Formula & Space group & Method & Remark & Result \\
\hline
MnNbO4 & No. 109 & DFT-r2SCAN & - & volume 11 Å³ per atom \\
EuMn4Al8 & No. 139 & DFT-r2SCAN & the magnetic order is undecided & largest atomic moment 6.73 μB; magnetisation 0.26 T; size of the spin polarisation at Fermi level 49 %; lead of parallel spins over the best other order -37 meV per magnetic atom \\
Li2ZnO2 & No. 5 & DFT-r2SCAN & - & calculated least direct gap 2.51 eV \\
ReOsAl2 & No. 129 & DFT-r2SCAN & - & magnetic moment 0.0 μB per atom \\
MnSiB & No. 63 & DFT-PBE & - & bulk modulus 207 GPa \\
Fe2Ga7N9 & No. 157 & r2SCAN+rVV10 & - & magnetic moment 0.0 μB per atom \\
Mn3Co3Al2 & No. 224 & DFT-r2SCAN & - & formation energy -0.3 eV per atom \\
Ba2RuZn3As4 & No. 12 & DFT-r2SCAN & - & magnetic moment 0.0 μB per atom \\
WNiB2 & Pnma & DFT-r2SCAN & - & formation energy -0.3 eV per atom \\
GaAlTe2 & No. 31 & DFT-r2SCAN & - & volume 33 Å³ per atom \\
LiGdCl4 & I41/a & DFT-PBE & - & formation energy -2.2 eV per atom \\
CsRb2K2Br5 & Immm & DFT-r2SCAN & - & formation energy -2.0 eV per atom \\
MoBeP & No. 62 & DFT-r2SCAN & - & density 6.37 g/cm³; energy above competing phases 157 meV/atom; cohesive energy 4.63 eV/atom; states at Fermi level 0.32 per eV per atom \\
alpha-AgF2 & Pbca & r2SCAN+rVV10 & - & largest altermagnetic splitting 0.15 eV; mean altermagnetic splitting 0.037 eV; lead of the best altermagnetic order over the best other 1.8 meV per magnetic atom \\
Th2UO6 & No. 164 & r2SCAN+U & - & density 10.27 g/cm³; energy above competing phases 9 meV/atom \\
tripotassium hexahydridoaluminate & No. 14 & DFT-HSE06 & - & formation energy -0.2 eV per atom \\